r2SCAN+D3(BJ) gives InGaTe3 (Cmc21, no. 36) a volume of 32 Å³/atom.
PBEsol predicts that zinc tantalate (ZnTa2O6) (C2, no. 5) (+2.4% biaxial strain in (001), no Poisson relaxation) has a hole mass (harmonic mean over directions) of 1.979 m_e, an energy relative to the unstrained cell of 12.86 meV/atom and a mean in-plane stress, positive in tension of 7.114 GPa.